First-principles data

[r2SCAN+rVV10 on rev-vdW-DF2 geometries] bare (-111)-oriented monoclinic ZrO2 surface, ordered monolayer of the phosphonic acid C18H39O3P (R-PO(OH)2 → RPO3H* + H*, R = octadecyl, H* on a surface anion) (remark: not checked against measurements; a small difference, which magnifies errors; at one density or more, a proton has passed between the heads, so the equation gives their average form; at one density or more, protons moved, so the layer isn't quite the equation's product): incremental reaction energy per added molecule (2.25 → 4.51 nm⁻², negative if exothermic) = -3.3 eV
[r2SCAN+rVV10//rev-vdW-DF2] the reaction Mo((CH3)3CN)(N(CH3)2)* → Mo((CH3)3CN)* + N(CH3)2* on Mo/N-terminated β-Mo2N(001) (remark: the same calculation in rev-vdW-DF2 missed its lab check; the program warned about an electronic state): activation energy from the adsorbed reactant = 1.36 eV
[PBEsol] Si substituting for Al at the coincidence interface of NiAl(110) with Ta-terminated WC-type TaN(0001), one solute atom per 1.51 nm², matched at 13:20 surface cells, rotated by 16.1°, TaN strained by 1.5% and -0.6% (remark: the same calculation in r2SCAN missed its lab check; an idealized interface, with no sites tried inside the TaN; the conductor would break within itself first): Rice-Wang embrittlement energy per solute atom, signed negative for embrittlers and positive for cohesion enhancers, solute ending up on the TaN fracture surface = 2.65 eV
[r2SCAN] O vacancy occupied by two H in amorphous Ga-Zn oxide with Ga:Zn = 1:2, mean over sites, Fermi level at the conduction band minimum, against ½O2 and ½H2 (remark: a learned potential made the glass; not checked against measurements): energy of formation for charge state +2 = 3.31 eV, energy of formation for charge state 0 = 3.70 eV
[r2SCAN + T-matrix and Boltzmann transport] alpha-Al2O3 (R-3c), interstitial Fe, charge +2, no free-carrier scattering, 1e20 defects/cm³, averaged over directions (remark: this method missed its lab check on dopants that give free carriers; the defect's scattering is probably a little low): loss of lattice thermal conductivity (LTC) at 300 K = 21 %, defect contribution to the thermal resistivity at 300 K = 6.8 m K/kW
[PBE0-D3(BJ)//ωB97X-D3(BJ)] PHBr⁺ formation from gas-phase PHBr2 (e⁻ + PHBr2 → PHBr⁺ + Br + 2e⁻) (remark: not checked against measurements): thermodynamic threshold energy at 0 K = 11.72 eV
[RPBE//rev-vdW-DF2] the reaction H2O* → OH* + H* on Al/Ni-terminated NiAl(110) precovered with 10.7 O per nm², 0.94 nm² cell (remark: the surface itself rearranges; the barrier may be too high, as the path starts above the reactants' lowest state): activation energy from the adsorbed reactant = 1.28 eV
[RPBE//rev-vdW-DF2] Si2 Zr1 (Cmcm), (111)-oriented surface, outer planes as cut: Zr/Si/Si2/Si at depths of 0.0/0.1/0.9/1.7 Å, axes: 3.7 × 14.8 × 3.7 Å (remark: not checked against measurements): surface energy σ = 1.47 J m⁻²
[LAK with a full core hole on r2SCAN geometries] non-crystalline InGaZnO4 formed by cooling at 3 kelvin per picosecond, O atom (neighbours Zn at 1.97 Å (which has 4 O), In at 2.08 Å (5 O), In at 2.17 Å (6 O)), defect-free, quenched sample 1, 1 eV broadening, energy scale calibrated to ZnO's measured peak (remark: not checked against measurements; a learned potential made the glass): O K-edge XANES peak height (absolute cross section, peak 1 of 3) = 0.95 Mb, O K-edge XANES peak height (absolute cross section, 2nd of 3 peaks) = 0.73 Mb, O K-edge XANES peak cross-section (peak 3 of 3) = 0.48 Mb
[rev-vdW-DF2] the reaction chain-C6* → CCCC* + C2* on Al/Sc-terminated Al3Sc(111), chain-C6: a chain of bare carbon atoms (remark: this method missed its lab check): activation energy from the adsorbed reactant = 1.27 eV
[PBEsol ΔSCF on r2SCAN+rVV10 geometries] bare NiSi(010), in the setting Pnma, whose b is the shortest axis, I atom (bonded to Si of the surface) of reacted SiH2I2 (split into SiH2 (on Ni and Si), I (on Ni) and I (on Si)), coverage 0.89 per nm² (remark: not checked against measurements; the thin slab distorts; the surface is metastable, as it has a lower form; other products may be lower): I 3d5/2 binding energy plus the adsorbate-free surface's work function minus the 3d5/2 binding energy of I bonded to Si in gaseous SiH2I2 = -2.64 eV
[r2SCAN+rVV10] Sb-doped wurtzite GaN with Sb on 25% of cation sites, stress-free, one quasi-random Ga36Sb12N48 cell: unit-cell volume per cation site = 25.15 Å^3, lattice constant ratio (c/a) = 1.600, mean dimensionless internal parameter, u = 0.3782
[r2SCAN+rVV10//rev-vdW-DF2] Ir(C2H4)* dissociation into Ir* and C2H4* on Zn-precovered Ir(111) (9.7 Zn/nm²), 1.03 nm² cell (remark: the same calculation in rev-vdW-DF2 missed its lab check on clean surfaces' barriers; the surface itself rearranges; only an estimate, as no saddle converged): activation energy from the adsorbed reactant = 1.82 eV, reverse reaction barrier with respect to separately adsorbed products = 0.81 eV
[ωB97M-V//ωB97X-D3(BJ)] gas-phase oxidative addition of H2O to IrCl(CO)3 to form IrH(OH)Cl(CO)3 (remark: this method missed its lab check on transition metals' reaction enthalpies): heat of reaction ΔH at 298 K = 48.9 kJ mol⁻¹, Gibbs free energy change for the reaction at 100 °C and 1 bar = 106.0 kJ mol⁻¹, Gibbs free energy change for the reaction at 200 °C and 1 bar = 121.4 kJ mol⁻¹, Gibbs free energy change for the reaction at 300 °C and 1 bar = 136.6 kJ mol⁻¹, Gibbs free energy change for the reaction at 400 °C and 1 bar = 151.7 kJ mol⁻¹
[r2SCAN] Rh1 Si1 Y1 (Pnma), axes b < a < c: cell parameter a = 6.897 Å, cell length b = 4.230 Å, c = 7.398 Å
[PBEsol + Boltzmann transport with a constant mean free path] P1 Pt1 Y1 (P-6m2), r2SCAN structure (remark: the same calculation in r2SCAN missed its lab check): apparent carrier density 1/(e·abs(⟨RH⟩)) at 295 K = 2.05 ×10²² cm⁻³, Hall mobility per nm of mean free path at 295 K = 1.79 cm²/(V s)
[DLPNO-CCSD(T)/CBS//B3LYP-D4 plus ωB97M-V/SMD solvation] the aqueous cleavage of the Si-O bond of Si(OH)F2-OSiH3 (a cluster model of SiO2) by water (helped by H3PO4), 3 further explicit waters, etchant at 1 mol/L, associative path (remark: this method missed its lab check): maximum Gibbs energy rise from the reactants or any minimum to a later transition state at 25 °C = 73.1 kJ mol⁻¹, log10 of the Eyring rate constant per bond (s⁻¹) at 25 °C and 1 M etchant = 0.0
[harmonic transition-state theory on r2SCAN+rVV10//rev-vdW-DF2] surface reaction Al(N(CH3)2)2(acac)(ads) → Al(N(CH3)2)2(ads) + acac(ads) on Al/Co-terminated CoAl(110), acac: acetylacetonate (remark: the same calculation in rev-vdW-DF2 missed its lab check on barriers; the slab's lower magnetic state isn't used): log10 of the rate constant of the forward reaction in s⁻¹ at 200 °C = 6.1, log10 of the rate constant of the forward reaction in s⁻¹ at 300 °C = 7.5, log10 of the rate constant of the forward reaction in s⁻¹ at 400 °C = 8.6, log10 of the reverse rate constant in s⁻¹ at 300 °C, per site at unit coverages = 10.9, log10 of the reactive sticking probability at 300 °C = 0.0
[r2SCAN+rVV10] freestanding Hf0.5Zr0.5O2 membrane with (101) faces and 5 cation layers, derived from the polar oIII polymorph (Pca2_1), polar axis c, Hf and Zr in alternate planes, bare (remark: not checked against measurements; it may have no barrier to the lower form; only metastable): polar displacement in the middle of the film as a fraction of the bulk value, along the bulk displacement direction = 50 %, size of the in-plane polar shift between the cation and anion sublattices in the middle of the film = 0.146 Å, surface-normal component of the polar displacement at mid-thickness (cations vs. anions, toward the positive face) = 0.063 Å
[r2SCAN] N1 Nb2 (P-31m), interstitial H diffusion (remark: not checked against measurements; reaching this path from the most stable site may cost more): activation barrier for 3D migration neglecting zero-point vibrational energy = 0.95 eV, activation barrier for 3D migration including zero-point vibrational energy = 1.02 eV
[DLPNO-CCSD(T)/CBS//B3LYP-D4 plus ωB97M-V/SMD solvation with no outer waters] formation of [Pb(C2H2N3)(H2O)3]⁺ from [Pb(H2O)6]²⁺ and C2H2N3⁻ with release of 3 H2O in aqueous solution, ligand, in any protonation state: 1,2,4-triazole (remark: the same calculation in ωB97M-V/SMD missed its lab check; the method's mean absolute error on like measurements is 9.5 log units): base-10 logarithm of the binding constant K at 25 °C = 10.2
[r2SCAN] zinc-blende InP (F-43m), N on P's site next to O on P's site, charge 0, Cs symmetry, local vibrational mode: the 4th highest of 6: harmonic wavenumber = 397 cm^-1, harmonic vibrational frequency with ¹⁸O substituted for ¹⁶O at the defect O atom = 376 cm^-1
[CCSD(T)//ωB97X-D3(BJ)] the gas-phase oxidative addition RhH(CO)3 + H2O → RhH2(OH)(CO)3 (remark: the same calculation in ωB97M-V missed its lab check on activation energies; its basis overbinds saddles with such heavy atoms, so the barrier is probably too low): activation enthalpy at 298 K relative to the separated reactants on the singlet surface = 152.1 kJ mol⁻¹
[ωB97X-D3(BJ)] gaseous SiMe3(nBu)⁺, doublet, cation of: butyltrimethylsilane: vibrational zero-point energy = 6.330 eV